First-principles data

Calculations on the (311) surface of HgCoF6 (Fm-3m) with DFT-r2SCAN yield a γ_surf of 0.19 J/m2.